Computed values

Calculations on a single C atom inserted into amorphous Ti42Si8N50 (in one cell, at the most stable site, with nearby atoms Si 1.92, Si 1.96, Ti 2.25, Ti 2.25, Ti 2.32, Ti 2.36 Å away, without zero-point energy) with PBEsol on rescaled r2SCAN geometries (remark: not checked against measurements; a most stable site has a host atom moved to another place, and a lower one may have been missed; a learned potential made the glass) yield a per-atom solution energy at the ground-state site, relative to diamond of -0.20 eV.